When a neutral Ta-on-In antisite in InTaO4 (Pnc2) (24-atom cell, from the pure elements) is calculated with r2SCAN, the defect formation energy is -0.51 eV.
When neutral Al_Cr in CrAl7 (Fm-3m) (32-atom cell, Al-rich) is calculated with r2SCAN (remark: doubtful), the defect formation energy is -0.04 eV.
We ran PBEsol+D3(BJ) on neutral V_La (site 2 of 3) in La5Si2Te (Fmmm) (32-atom cell, from the pure elements) (remark: doubtful: it includes the strain energy of another functional's geometry) and found that its defect formation energy is 2.06 eV.
We ran MS-PBEl on a neutral Fe vacancy in TiFeCoGa (F-43m) (32-atom cell, from the pure elements) (remark: doubtful: it includes the strain energy of another functional's geometry) and found that its defect formation energy is 1.27 eV.
When neutral Al_Ir (site 3 of 3) in La2Ir4AlSn3 (P-4m2) (30-atom cell, from the pure elements) is calculated with OFR2 (remark: doubtful: it includes the strain energy of another functional's geometry), the defect formation energy is 0.66 eV.
We ran r2SCAN on neutral F_i in RbBeCl3 (Cmc2_1) (30-atom cell, from the pure elements) and found that its defect formation energy is -1.32 eV.
When a neutral Al-on-W antisite in WMoCuAl5 (P4/mmm) (32-atom cell, from the pure elements) is calculated with PBEsol, the defect formation energy is 1.49 eV.
We ran BLYP on neutral Y_i in YCu3Al2 (P6/mmm) (54-atom cell, from the pure elements) (remark: doubtful: it includes the strain energy of another functional's geometry) and found that its defect formation energy is 2.41 eV.